Computed values

tetragonal (P42/nmc) Hf0.5Zr0.5O2 with Eu on 18.8% of the cation sites and compensating vacancies on 4.69% of the O sites, stress-free, one quasi-random Hf13Zr13Eu6O61 cell by r2SCAN+rVV10 (remark: not checked against measurements; the tetragonal cell is distorted, and is tetragonal only on average; nearer to cubic than to tetragonal) => direction-averaged optical permittivity 4.77
Gd-doped tetragonal (P42/nmc) Hf0.5Zr0.5O2 with Gd on 6.25% of cation sites and compensating vacancies on 1.56% of O sites, epitaxially strained to the (111) plane of the polar phase at 0% biaxial strain, in its own lowest-energy orientation, single Hf15Zr15Gd2O63 SQS by DFT (r2SCAN) (remark: not checked against measurements; the tetragonal cell is distorted, and is tetragonal only on average) => direction-averaged optical permittivity 4.84
monoclinic HfO2 (P21/c) alloyed with Sc and Nb at 6.25% and 6.25% of the metal sites, respectively, zero pressure, one Hf28Sc2Nb2O64 SQS by DFT (LDA) (remark: not checked against measurements) => direction-averaged optical permittivity 5.12
tetragonal polymorph of Hf0.5Zr0.5O2 (P42/nmc) with tin replacing 12.5% of the host cations, zero pressure, one Hf14Zr14Sn4O64 SQS by hybrid DFT (HSE06) (remark: not checked against measurements; the tetragonal cell is distorted, and is tetragonal only on average) => direction-averaged optical permittivity 4.49
P21/c monoclinic phase of ZrO2 with Tm dopants at 18.8% of cation sites and charge-neutralizing O vacancies at 4.69% of sites, zero pressure, one Zr26Tm6O61 SQS by DFT (LDA) (remark: not checked against measurements; the monoclinic phase is strongly distorted) => direction-averaged optical permittivity 5.04
polar orthorhombic (Pca21) HfO2 with V on 3.12% of the cation sites and N on 1.56% of the anion sites, stress-free, one quasi-random Hf31VO63N cell by hybrid DFT (HSE06) (remark: not checked against measurements) => direction-averaged optical permittivity 4.49
t-phase (P42/nmc) ZrO2 with La and Ga dopants on 3.12% and 3.12% of the cation sites and compensating vacancies on 1.56% of the O sublattice, zero pressure, one Zr30LaGaO63 SQS by hybrid DFT (HSE06) (remark: not checked against measurements; the tetragonal cell is distorted, and is tetragonal only on average) => direction-averaged optical permittivity 4.65
polar orthorhombic (Pca21) Hf0.5Zr0.5O2 with Mg on 3.12% of the cation sites and compensating vacancies on 1.56% of the O sites, stress-free, one quasi-random Zr16Hf15MgO63 cell by DFT (LDA) (remark: not checked against measurements) => direction-averaged optical permittivity 5.25
tetragonal (P42/nmc) ZrO2 doped with Y on 6.25% of the cation sites, with compensating vacancies on 1.56% and uncompensated vacancies on 1.56% of the O sites, zero pressure, one Zr30Y2O62 SQS by DFT-PBEsol (remark: not checked against measurements) => direction-averaged optical permittivity 5.77
Be-doped tetragonal (P42/nmc) ZrO2 with Be on 3.12% of cation sites and compensating vacancies on 1.56% of O sites, zero pressure, one Zr31BeO63 SQS by r2SCAN+rVV10 (remark: not checked against measurements; the cell is held, and may deform if free) => direction-averaged optical permittivity 5.01
Pb-doped tetragonal (P42/nmc) Hf0.5Zr0.5O2 with Pb on 3.12% of cation sites and compensating vacancies on 1.56% of O sites, zero pressure, one Zr16Hf15PbO63 SQS by r2SCAN+rVV10 (remark: not checked against measurements; the cell is held, and may deform if free) => direction-averaged optical permittivity 4.99
P21/c monoclinic phase of ZrO2 with Sc dopants at 18.8% of cation sites and charge-neutralizing O vacancies at 4.69% of sites, zero pressure, one Zr26Sc6O61 SQS by DFT (r2SCAN) (remark: not checked against measurements) => direction-averaged optical permittivity 4.67
tetragonal (P42/nmc) ZrO2 with Ga on 6.25% of the cation sites, Sc on 6.25% of the cation sites and compensating vacancies on 3.12% of the O sites, stress-free, one quasi-random Zr28Ga2Sc2O62 cell by hybrid DFT (HSE06) (remark: not checked against measurements) => direction-averaged optical permittivity 4.64
monoclinic (P21/c) Hf0.5Zr0.5O2 with La on 6.25% of the cation sites and compensating vacancies on 1.56% of the O sites, stress-free, one quasi-random Hf15Zr15La2O63 cell by r2SCAN+rVV10 (remark: not checked against measurements) => direction-averaged optical permittivity 4.73
Ti-doped m-HfO2 (P21/c), 3.12 cat% Ti, zero pressure, one Hf31TiO64 SQS by DFT-PBEsol (remark: not checked against measurements) => direction-averaged optical permittivity 5.02
tetragonal (P42/nmc) ZrO2 with Gd on 6.25% of the cation sites and compensating vacancies on 1.56% of the O sites, clamped to the polar phase's (001) plane at -1% biaxial strain, in its own lowest orientation, one quasi-random Zr30Gd2O63 cell by r2SCAN+rVV10 (remark: not checked against measurements) => direction-averaged optical permittivity 5.04
Zn-doped tetragonal (P42/nmc) Hf0.5Zr0.5O2 with Zn on 9.38% of cation sites and compensating vacancies on 4.69% of O sites, zero pressure, one Zr15Hf14Zn3O61 SQS by r2SCAN+rVV10 (remark: not checked against measurements; the tetragonal cell is distorted, and is tetragonal only on average) => direction-averaged optical permittivity 4.80
tetragonal P42/nmc Hf0.5Zr0.5O2 with Ca and W substituting 6.25% and 6.25% of the cations, respectively, zero pressure, one Hf14Zr14Ca2W2O64 SQS by r2SCAN+rVV10 (remark: not checked against measurements; the tetragonal cell is distorted, and is tetragonal only on average) => direction-averaged optical permittivity 4.91
Mg-doped tetragonal (P42/nmc) Hf0.5Zr0.5O2 with Mg on 3.12% of cation sites and compensating vacancies on 1.56% of O sites, epitaxially strained to the (111) plane of the polar phase at -3% biaxial strain, in its own lowest-energy orientation, single Zr16Hf15MgO63 SQS by DFT-PBEsol (remark: not checked against measurements; the tetragonal cell is distorted, and is tetragonal only on average) => direction-averaged optical permittivity 5.10
Be-doped tetragonal (P42/nmc) HfO2 with Be on 9.38% of cation sites and compensating vacancies on 4.69% of O sites, zero pressure, one Hf29Be3O61 SQS by r2SCAN+rVV10 (remark: not checked against measurements; the tetragonal cell is distorted, and is tetragonal only on average) => direction-averaged optical permittivity 4.47
P42/nmc-phase HfO2 with 25% Zr on the cation sublattice, dopants filling neighbouring cation planes one by one, the planes normal to the c axis of the polar phase, unstrained Hf24Zr8O64 supercell by DFT-PBEsol (remark: not checked against measurements) => direction-averaged optical permittivity 5.28
monoclinic (P21/c) Hf0.5Zr0.5O2 with Al on 12.5% of the cation sites and Nb on 12.5% of the cation sites, stress-free, one quasi-random Hf12Zr12Al4Nb4O64 cell by DFT (r2SCAN) (remark: not checked against measurements) => direction-averaged optical permittivity 4.75
Si-doped m-ZrO2 (P21/c), 3.12 cat% Si, zero pressure, one Zr31SiO64 SQS by DFT-PBEsol (remark: not checked against measurements) => direction-averaged optical permittivity 5.25
tetragonal (P42/nmc) HfO2 with Ce on 6.25% of the cation sites, with the dopants filling adjacent cation planes in turn, normal to the polar phase's c axis, stress-free, Hf30Ce2O64 cell by DFT (LDA) (remark: not checked against measurements) => direction-averaged optical permittivity 5.41